Simulation summary

r2SCAN meta-GGA gives Ge1 Sr6 (P21/m, No. 11) a calculated energy band gap of 0.00 eV.
HSE06 hybrid DFT predicts that O1 V1 (P63/mmc, No. 194) has a maximum local magnetic moment of 2.10 Bohr magnetons and a μ_0M_s of 0.00 T.
r2SCAN meta-GGA predicts that Cr1 Mg1 O4 (Cmcm, No. 63) has a mass density of 3.23 g/cm^3, an energy relative to competing phases of -81 meV atom⁻¹ and a cohesive energy E_c of 5.02 eV atom⁻¹.
r2SCAN meta-GGA gives Be1 Mn6 Nb4 Zn1 (P-3m1, No. 164) an average volume per atom of 14.3 Å^3/atom.
r2SCAN meta-GGA predicts that Al1 Nb1 Zr1 (P6mm, No. 183) (non-spin-polarized) has a mass density of 6.23 g/cm^3, a cohesive energy E_c of 5.60 eV atom⁻¹ and a DOS at the Fermi level of 0.561 per eV per atom.
r2SCAN meta-GGA gives S4 Sc2 Zn1 (Imma, No. 74) a shear modulus of 37 GPa and an elastic modulus of 92 GPa.
r2SCAN meta-GGA gives YScO3 (Pnma) a shear modulus of 89 GPa and an elastic modulus of 230 GPa.
r2SCAN meta-GGA predicts that Mn1 N4 Pr1 Zn3 (Pm, No. 6) has a ΔH_f of -0.44 eV atom⁻¹.
the learned potential PET-OMATPES, at its own relaxed structure and not DFT's predicts that Ge4 Ni3 (C2/m, No. 12) has a volume after relaxation with a machine learning potential of 14.02 Å^3/atom, a ML-potential energy of formation for structures optimised with the same potential of -0.192 eV atom⁻¹ and a MLIP energy above competing phases (MLIP-relaxed structures) of 26 meV atom⁻¹.
r2SCAN meta-GGA predicts that As2 Cr2 Ti1 Zr1(111) surface (Pmc21, No. 26) has a surface energy of 1.63 J/m².
r2SCAN meta-GGA gives Ba1 Ni3 Se4 (Pc, No. 7) an average volume per atom of 21.3 Å^3/atom.
r2SCAN+U+rVV10 predicts that Ni2 O5 Sn1 (C2/m, No. 12) has a mass density of 5.79 g/cm^3 and an energy relative to competing phases of 261 meV atom⁻¹.
r2SCAN meta-GGA predicts that C2 Sr1 (Pmna, No. 53) has a magnetic moment per atom of 0.00 μB/atom.
r2SCAN meta-GGA predicts that As3 B1 Hf5 (P63/mcm, No. 193) has a shear modulus of 97 GPa and an elastic modulus of 241 GPa.
r2SCAN+U gives inverse spinel CuCo2O4 (Imma, No. 74) an average volume per atom of 9.7 Å^3/atom.
r2SCAN+U gives Fe8 O18 Ti3 (C2/m, No. 12) a magnetic moment per atom of 0.00 μB/atom.